Calculations on tetragonal YCuBi2 intermetallic [P4/nmm, no. 129] with r²SCAN+rVV10 yield an interband part of Im ε(ω) at a photon energy of 0.5 eV of 50, an interband part of Im ε(ω) at a photon energy of 0.75 eV of 23, an interband part of Im ε(ω) at a photon energy of 1 eV of 19, an interband part of Im ε(ω) at a photon energy of 1.25 eV of 17, an interband part of Im ε(ω) at a photon energy of 1.5 eV of 21 and an interband part of Im ε(ω) at a photon energy of 2 eV of 21.
With r2SCAN, we obtain for rhombohedral lithium iridium germanide (Li6Ir2Ge) [R-3m, no. 166] an interband part of Im ε(ω) at a photon energy of 3 eV of 10 and an interband part of Im ε(ω) at a photon energy of 5 eV of 4.1.
With r2SCAN, we obtain for tetragonal MnFe3Al4 intermetallic [P4/mmm, no. 123] an interband part of Im ε(ω) at a photon energy of 3 eV of 15 and an interband part of Im ε(ω) at a photon energy of 5 eV of 12.
Calculations on tetragonal WCoRu2 intermetallic [P4/mmm, no. 123] with r2SCAN yield an interband part of Im ε(ω) at a photon energy of 3 eV of 31 and an interband part of Im ε(ω) at a photon energy of 5 eV of 11.
Calculations on monoclinic CaNiSn intermetallic [C2/m, no. 12] with r2SCAN yield an interband part of Im ε(ω) at a photon energy of 3 eV of 9.7 and an interband part of Im ε(ω) at a photon energy of 5 eV of 6.0.
With r2SCAN, we obtain for monoclinic rhodium platinum antimonide (RhPt3Sb4) [P2/m, no. 10] an interband part of Im ε(ω) at a photon energy of 0.5 eV of 71, an interband part of Im ε(ω) at a photon energy of 0.75 eV of 45, an interband part of Im ε(ω) at a photon energy of 1 eV of 33, an interband part of Im ε(ω) at a photon energy of 1.25 eV of 31, an interband part of Im ε(ω) at a photon energy of 1.5 eV of 27 and an interband part of Im ε(ω) at a photon energy of 2 eV of 16.
Calculations on orthorhombic Mg3Rh2Pt intermetallic [Cmmm, no. 65] with r2SCAN yield an interband part of Im ε(ω) at a photon energy of 3 eV of 7.9 and an interband part of Im ε(ω) at a photon energy of 5 eV of 5.4.
With r2SCAN, we obtain for rhombohedral ordered Sr0.5Ca0.5Au2Sn [R-3m, no. 166] an interband part of Im ε(ω) at a photon energy of 0.5 eV of 89, an interband part of Im ε(ω) at a photon energy of 0.75 eV of 77, an interband part of Im ε(ω) at a photon energy of 1 eV of 61, an interband part of Im ε(ω) at a photon energy of 1.25 eV of 37, an interband part of Im ε(ω) at a photon energy of 1.5 eV of 24 and an interband part of Im ε(ω) at a photon energy of 2 eV of 12.
Calculations on tetragonal YCoBC [P4/nmm, no. 129] with r2SCAN yield an interband part of Im ε(ω) at a photon energy of 3 eV of 9.6 and an interband part of Im ε(ω) at a photon energy of 5 eV of 5.4.
Calculations on cubic Sr12Ag6Al intermetallic [Im-3, no. 204] with r2SCAN yield an interband part of Im ε(ω) at a photon energy of 0.5 eV of 82, an interband part of Im ε(ω) at a photon energy of 0.75 eV of 53, an interband part of Im ε(ω) at a photon energy of 1 eV of 27, an interband part of Im ε(ω) at a photon energy of 1.25 eV of 16, an interband part of Im ε(ω) at a photon energy of 1.5 eV of 15 and an interband part of Im ε(ω) at a photon energy of 2 eV of 11.
With r2SCAN, we obtain for orthorhombic HoPtAl intermetallic [Pnma, no. 62] an interband part of Im ε(ω) at a photon energy of 0.5 eV of 42, an interband part of Im ε(ω) at a photon energy of 0.75 eV of 44, an interband part of Im ε(ω) at a photon energy of 1 eV of 42, an interband part of Im ε(ω) at a photon energy of 1.25 eV of 35, an interband part of Im ε(ω) at a photon energy of 1.5 eV of 24 and an interband part of Im ε(ω) at a photon energy of 2 eV of 15.
Calculations on monoclinic Co2Sn5 intermetallic [C2/c, no. 15] with r2SCAN yield an interband part of Im ε(ω) at a photon energy of 0.5 eV of 55, an interband part of Im ε(ω) at a photon energy of 0.75 eV of 39, an interband part of Im ε(ω) at a photon energy of 1 eV of 36, an interband part of Im ε(ω) at a photon energy of 1.25 eV of 31, an interband part of Im ε(ω) at a photon energy of 1.5 eV of 31 and an interband part of Im ε(ω) at a photon energy of 2 eV of 30.
With r2SCAN, we obtain for tetragonal Sc2Au6Zn intermetallic [P42/mnm, no. 136] an interband part of Im ε(ω) at a photon energy of 3 eV of 9.3 and an interband part of Im ε(ω) at a photon energy of 5 eV of 8.9.
Calculations on tetragonal sodium silver bismuth oxide (NaAg2BiO4) [P4/nmm, no. 129] with r2SCAN yield an interband part of Im ε(ω) at a photon energy of 0.5 eV of 18, an interband part of Im ε(ω) at a photon energy of 0.75 eV of 14, an interband part of Im ε(ω) at a photon energy of 1 eV of 9.5, an interband part of Im ε(ω) at a photon energy of 1.25 eV of 5.1, an interband part of Im ε(ω) at a photon energy of 1.5 eV of 3.8 and an interband part of Im ε(ω) at a photon energy of 2 eV of 2.9.
With r²SCAN+rVV10, we obtain for tetragonal copper nickel telluride (CuNiTe2) [P-4m2, no. 115] an interband part of Im ε(ω) at a photon energy of 0.5 eV of 43, an interband part of Im ε(ω) at a photon energy of 0.75 eV of 29, an interband part of Im ε(ω) at a photon energy of 1 eV of 25, an interband part of Im ε(ω) at a photon energy of 1.25 eV of 16, an interband part of Im ε(ω) at a photon energy of 1.5 eV of 11 and an interband part of Im ε(ω) at a photon energy of 2 eV of 4.9.
With r2SCAN, we obtain for Sc4AgAu5 [P4/mmm] an interband part of Im ε(ω) at a photon energy of 0.5 eV of 70, an interband part of Im ε(ω) at a photon energy of 0.75 eV of 40, an interband part of Im ε(ω) at a photon energy of 1 eV of 18, an interband part of Im ε(ω) at a photon energy of 1.25 eV of 11, an interband part of Im ε(ω) at a photon energy of 1.5 eV of 11 and an interband part of Im ε(ω) at a photon energy of 2 eV of 9.2.